DFT results

free-standing InSe monolayer with an Cu adatom by HSE (remark: the same atoms are lower as another defect; not checked against measurements) -> binding energy of the free neutral atom to the sheet (positive if bound) 1.12 eV